With PET-OMat-S (machine-learned potential), we obtain for ordered Ir2Ge0.5Si0.5 in R-3m a cell volume per atom of 15.7 Å³/atom.

With DFT-LDA, we obtain for ordered Ba0.5Ca0.5SnO3 in Fm-3m a CBM effective mass of 0.21 m_0.

Calculations on ordered Mg0.75Hg0.25S0.25Te0.75 in Pmm2 (+1% [100] uniaxial strain, lateral dimensions fixed) with DFT (PBEsol) yield a computed E_gap of 1.07 eV.

With DFT (r2SCAN), we obtain for MoCrC2S2 in P2/m a computed E_gap of 0.00 eV.

With DFT (PBE), we obtain for CsCl-type CsBr in Pm-3m a computed E_gap of 4.24 eV. When it is measured, the band gap is 7.3 eV.

With PBEsol0, we obtain for ordered Sn0.25Si0.75 in R3m ([0001] axis strained uniaxially by +3%) (remark: doubtful: it includes the strain energy of another functional's geometry) a ΔE vs. the undeformed cell of 10.90 meV per atom.

With DFT (r2SCAN), we obtain for a two-dimensional crystal of HfPtSSe3 a computed lowest direct bandgap of 1.074 eV.

With DFT-LDA, we obtain for ordered BTa0.5Nb0.5O4 in I-4m2 a hole effective mass (harmonic mean over directions) of 1.838 m_0.

With SevenNet-l3i5 (machine-learned potential), we obtain for Co2ZrSi6 in Immm an arithmetic mean of the Voigt and Reuss shear moduli of 49.56 GPa and an E_Hill of 133.9 GPa.

With RPBE, we obtain for Mo2IrCu in Pmm2 (external pressure of 8 GPa) a cell volume per atom of 14.2 Å³/atom.

With DFT (PBE), we obtain for TiVW in Imma a computed E_gap of 0.00 eV.

Calculations on ZrTaSi4 in F222 (+3% uniaxial strain along [001]) with DFT (PBE) yield a computed E_gap of 0.00 eV.

Calculations on Ge in Cmcm with GFN1-xTB (tight binding) yield a compression modulus of 61 GPa. Measurements on Ge (diamond structure, Fd-3m) find a bulk modulus of 77 GPa (single crystal).

With DFT (r2SCAN), we obtain for Zr3Si5C8 in P3m1 (remark: doubtful: it includes the strain energy of another functional's geometry) an E_form of -0.12 eV per atom.

With DFT (PBEsol), we obtain for HfSiC2 in P63mc a density of 7.375 g cm⁻³, a mean NN distance of 1.945 angstrom, a lattice parameter a of 3.345 angstrom, a length of lattice vector c of 10.71 angstrom and a mean distance d_avg of the 4 nearest atoms from the Hf site of 2.112 angstrom.

With DFT (PBE), we obtain for AlZn in Pmma a cell volume per atom of 16.2 Å³/atom.

Calculations on MgZn3O4 in P3m1 (-1% biaxial strain in the (11-20) plane) with DFT (PBEsol) yield a lattice parameter a of 3.236 angstrom, a length of lattice vector c of 10.26 angstrom, a density of 5.023 g cm⁻³, a mean NN distance of 1.968 angstrom, a minimum first-shell distance around Mg of 1.956 angstrom and a longest Mg bond length in the first coordination shell of 1.978 angstrom.

With DFT (PBE), we obtain for Ni3S2 in R32 a lattice parameter a of 5.726 angstrom, a length of lattice vector c of 7.135 angstrom, a density of 5.906 g cm⁻³ and a mean NN distance of 2.255 angstrom. In the lab, Ni3S2 (R32) shows a = 5.746, c = 7.134 Å (heazelwoodite, rhombohedral) and a density of 5.867 g/cm³ (heazlewoodite, at STP).

With DFT (r2SCAN), we obtain for NbZr3O8 in Pmmm a cell volume per atom of 10.8 Å³/atom.

Calculations on Mo3Co3SnGeSi2 in Pm with WC (remark: doubtful: it includes the strain energy of another functional's geometry) yield an E_form of -0.14 eV per atom.

With DFT (r2SCAN), we obtain for HgZnS2 in Cm (+3% uniaxial strain along [010]) a lattice parameter a of 14.66 angstrom, a b-axis length of 4.087 angstrom, a length of lattice vector c of 9.525 angstrom, a density of 5.992 g cm⁻³, a mean NN distance of 2.412 angstrom and a minimum first-shell distance around Hg of 2.517 angstrom.

With DFT (PBE), we obtain for Ti in Im-3m a DOS near EF (about ±0.2 eV) of 2.330 states/eV per atom and a mean Fermi speed of 2.972 10⁵ m/s.

Calculations on MnI2 in P-3m1 (at 8 GPa) with LDA+U (remark: not the ground state) yield a lowest q = 0 optical phonon frequency ν_opt (minus sign if imaginary) of 93.09 cm^-1.

Calculations on TiTaNbCo9 in P4mm (-1.5% biaxial strain parallel to (110)) with DFT (PBEsol) yield a lattice parameter a of 3.560 angstrom, a length of lattice vector c of 10.52 angstrom, a density of 10.62 g cm⁻³, a mean NN distance of 2.476 angstrom, a minimum first-shell distance around Nb of 2.485 angstrom and a longest Nb bond length in the first coordination shell of 2.549 angstrom.